Crystal; System; Method; Remark; Result
cyclo[C(C)CHCHCHCH]* on Rh(100); -; rev-vdW-DF2; this method missed its lab check; formation energy (against CH4(g) and H2(g)) 5.05 eV
BF2 adsorbed on the Ir (100) facet; -; optB88-vdW//rev-vdW-DF2; the same calculation in rev-vdW-DF2 missed its lab check; formation energy (against HF(g), BH3(g) and H2(g)) -3.93 eV
TaF adsorbed on Al-terminated Al3Ta(110) precovered with 8.6 F per nm²; 1.4 nm² cell; optB88-vdW//rev-vdW-DF2; "the same calculation in rev-vdW-DF2 missed its lab check on clean surfaces; the surface itself rearranges; the layer rearranges into a higher form than its reference, and a lower one may exist"; "formation energy (against Ta(s), HF(g) and H2(g)) 0.03 eV; change in adsorption energy from the clean surface (positive if weaker) 0.30 eV"
an O vacancy near the interface of HfO2 on GaN(0001); 3.3 Å into the amorphous HfO2 from interface 1, the Ga face, (0001), of GaN against HfO2, at a site bonded to 4 Hf, Fermi level at the VBM of GaN, against O2 molecules; HSE06; "one site in one model; not converged with the cell's size; not checked against measurements"; "formation energy (charge 0) 6.41 eV; formation energy (charge -2) 13.93 eV"
interstitial C near the interface of nitrided SiO2 on 4H-SiC(11-20); 0.9 Å into the 4H-SiC from interface 2, bonded to 1 O at charge +2, bonded to 1 N + 3 Si at charge -2, Fermi level at the VBM of 4H-SiC, against graphite; HISS; "one site in one model; not checked against measurements"; "formation energy (charge +1) 3.86 eV; formation energy (charge 0) 5.12 eV; formation energy (charge -1) 8.30 eV"
Cu(CF3C(O)CC(CF3)O)(cod) adsorbed on Al/Cu-terminated η2-CuAl(001) (axes b < c < a); cod: 1,5-cyclooctadiene; RPBE//rev-vdW-DF2; "the same calculation in rev-vdW-DF2 missed its lab check; some starts fell apart, so it may be short-lived"; formation energy (against Cu(s), CH4(g), H2O(g), HF(g) and H2(g)) 20.56 eV
Al(CH3)2Cl2 adsorbed on the Al-terminated Ni2Al3(10-11) surface; -; rev-vdW-DF2; this method missed its lab check; formation energy (against Al(s), CH4(g), HCl(g) and H2(g)) -3.31 eV
SiH2CH3 adsorbate on Co/Si-terminated CoSi(100) with a preadsorbed Me-amd density of 3.2 nm⁻²; 1.56 nm² cell, Me-amd: N,N'-dimethylacetamidinate; r2SCAN+rVV10//rev-vdW-DF2; "the same calculation in rev-vdW-DF2 missed its lab check on clean surfaces; the layer has a lower arrangement that the search missed; the slab's lower magnetic state isn't used"; formation energy (against CH4(g), SiH4(g) and H2(g)) -0.19 eV
a Ge vacancy near the interface of SiO2 on Si0.75Ge0.25(001) strained to Si; 4.7 Å into the Si0.75Ge0.25 from interface 2, at a site bonded to 1 Ge + 3 Si, Fermi level at the VBM of Si0.75Ge0.25, against Ge; HSE06; "one site in one model; not checked against measurements"; "formation energy (charge +2) 4.12 eV; formation energy (charge +1) 3.72 eV; formation energy (charge -2) 4.73 eV"
CH3CH(CH2)N adsorbed on CoSi2(110) exposing both Co and Si atoms; -; r2SCAN+rVV10//rev-vdW-DF2; the same calculation in rev-vdW-DF2 missed its lab check; formation energy (against CH4(g), NH3(g) and H2(g)) 1.79 eV
interstitial O near the interface of HfO2/SiO2 on Si(110); 1.1 Å into the amorphous SiO2 from interface 1, the upper (110) face of Si against SiO2, bonded to 2 Si at charge 0, bonded to 2 Si at charge -2, Fermi level at the VBM of Si, against O2 molecules; r2SCAN; "one site in one model; the defect moves or rebonds away from this site; not checked against measurements"; formation energy (charge 0) -4.22 eV
an O vacancy in amorphous In-W oxide (In:W = 14:1); mean over sites, Fermi level at the conduction band minimum, against ½O2; HSE06 (relaxed in HSE06); "a learned potential made the glass; not checked against measurements; single trapped electrons weren't searched, and may be lower in hybrids"; formation energy (charge +2) 2.11 eV
CH3CHI adsorbed on Ru(0001) precovered with 2.0 CH2CHCHCH2 per nm²; 1.02 nm² cell; rev-vdW-DF2; "this method missed its lab check on clean surfaces; an adsorbed state may be short-lived"; "formation energy (against CH4(g), HI(g) and H2(g)) 2.02 eV; change in adsorption energy from the clean surface (positive if weaker) 0.14 eV"
gallium vacancy near the interface of SiO2 with the (1-100) surface of GaN; 1.5 Å into the GaN from interface 2, at a site bonded to 4 N, Fermi level at the VBM of GaN, against α-Ga; HSE06; "one site in one model; a hybrid's energy for a metal is a doubtful reference; not checked against measurements"; "formation energy (charge 0) 7.58 eV; formation energy (charge -1) 8.90 eV; formation energy (charge -2) 10.65 eV"